{"formula": "Ba2PdCuAl6", "sg": "R-3m", "xc": "TASK", "density of states within about 0.4 eV of the Fermi energy [states/eV per atom]": 0.234}
{"formula": "SnPtSe4", "sg": "P-3m1", "xc": "rVV10", "density of states within about 0.4 eV of the Fermi energy [states/eV per atom]": 0.215}
{"formula": "Sc8GeAs5", "sg": "#82", "case": "phosphorus substitutional on arsenic (site 1 of 2), 1 out of 10", "xc": "GGA-PBEsol", "density of states within about 0.4 eV of the Fermi energy [states/eV per atom]": 0.837}
{"formula": "Mo3Si5C8", "sg": "#160", "case": "phosphorus substitutional on silicon (site 4 of 5), 20% P-doped", "xc": "GGA-PBEsol", "density of states within about 0.4 eV of the Fermi energy [states/eV per atom]": 0.437}
{"formula": "Ca2Pd2Cu", "sg": "#12", "case": "platinum substitutional on palladium, 1 out of 12", "xc": "GGA-PBEsol", "remark": "doubtful: it relaxed to a cell whose proportions differ from the given one's by over 8%", "density of states within about 0.4 eV of the Fermi energy [states/eV per atom]": 0.366}
{"formula": "RhNiAl2", "sg": "#123", "xc": "TASK", "density of states within about 0.4 eV of the Fermi energy [states/eV per atom]": 0.440}
{"formula": "TaNbW2", "sg": "F-43m", "case": "Ti substituting for Nb, 1 in 8", "xc": "HISS", "density of states within about 0.4 eV of the Fermi energy [states/eV per atom]": 0.630}
{"formula": "MgTaRu2", "sg": "Fm-3m", "case": "Hf substituting for Ta, 25% Hf", "xc": "AM05", "remark": "doubtful: differences from other cells or methods may come from unequal k-meshes, smearings or other settings", "density of states within about 0.4 eV of the Fermi energy [states/eV per atom]": 0.811}
{"formula": "Ca3AuSn3Ge2", "sg": "#157", "case": "neutral germanium monovacancy, cell size N_atoms = 27", "xc": "N12", "density of states within about 0.4 eV of the Fermi energy [states/eV per atom]": 0.413}
{"formula": "Zr2TaSiC4", "sg": "#156", "case": "phosphorus substitutional on silicon, 1 out of 4", "xc": "r²SCAN", "density of states within about 0.4 eV of the Fermi energy [states/eV per atom]": 0.339}
{"formula": "MgHfZn11", "sg": "#2", "case": "silver substitutional on zinc (site 5 of 7), 1 out of 22", "xc": "r²SCAN", "density of states within about 0.4 eV of the Fermi energy [states/eV per atom]": 0.226}
{"formula": "RhPtAl2", "sg": "#65", "xc": "LAK", "density of states within about 0.4 eV of the Fermi energy [states/eV per atom]": 0.291}
{"formula": "NbW2Mo5", "sg": "#139", "case": "neutral niobium monovacancy, cell size N_atoms = 32", "xc": "r²SCAN", "density of states within about 0.4 eV of the Fermi energy [states/eV per atom]": 0.573}
{"formula": "TaPt4", "sg": "#12", "case": "neutral nitrogen interstitial, cell size N_atoms = 30", "xc": "GGA-PBEsol", "remark": "doubtful: it relaxed to a cell whose proportions differ from the given one's by over 8%", "density of states within about 0.4 eV of the Fermi energy [states/eV per atom]": 0.839}
{"formula": "MnRu4Ir", "sg": "#6", "xc": "r²SCAN", "density of states within about 0.4 eV of the Fermi energy [states/eV per atom]": 0.928, "spin polarisation near the Fermi level [%]": 8.64, "largest local magnetic moment (spin contribution) [μB]": 3.126}
{"formula": "ordered AgTe0.5S0.5", "sg": "#36", "case": "neutral hydrogen interstitial, cell size N_atoms = 32", "xc": "r2SCAN+D4", "density of states within about 0.4 eV of the Fermi energy [states/eV per atom]": 0.169}
{"formula": "Ti2CrPt9", "sg": "P4/mmm", "case": "W substituting for Cr, 1 in 4", "xc": "r²SCAN", "density of states within about 0.4 eV of the Fermi energy [states/eV per atom]": 0.584, "spin polarisation near the Fermi level [%]": 35.00, "largest local magnetic moment (spin contribution) [μB]": 3.680}
{"formula": "Ta2AuAl", "sg": "#123", "case": "mercury substitutional on aluminum, 1 out of 8", "xc": "GGA-PBEsol", "density of states within about 0.4 eV of the Fermi energy [states/eV per atom]": 0.574}
{"formula": "Mo5RuIrAl", "sg": "Pmm2", "xc": "r2SCAN+SOC", "density of states within about 0.4 eV of the Fermi energy [states/eV per atom]": 0.590}
{"formula": "Sc2NiAg", "sg": "#123", "xc": "r2SCAN+rVV10", "density of states within about 0.4 eV of the Fermi energy [states/eV per atom]": 0.709}
{"formula": "NbMo3S4Se4", "sg": "#187", "case": "arsenic substitutional on selenium (next to 3 Nb), 1 out of 16", "xc": "optB88-vdW", "density of states within about 0.4 eV of the Fermi energy [states/eV per atom]": 0.242}
{"formula": "ordered In0.5Al0.5S", "sg": "#12", "case": "iodine substitutional on sulfur (2-fold site), 1 out of 16", "xc": "HSE", "density of states within about 0.4 eV of the Fermi energy [states/eV per atom]": 0.051}
{"formula": "Ti3Si", "sg": "#63", "case": "germanium substitutional on silicon, 1 out of 8", "xc": "r²SCAN", "remark": "doubtful: the cells may differ in a second way, such as a distortion that only some of them made, so their differences needn't come from the stated change", "density of states within about 0.4 eV of the Fermi energy [states/eV per atom]": 0.981}
{"formula": "Hf5PtZn4", "sg": "#123", "xc": "HSE", "density of states within about 0.4 eV of the Fermi energy [states/eV per atom]": 0.412}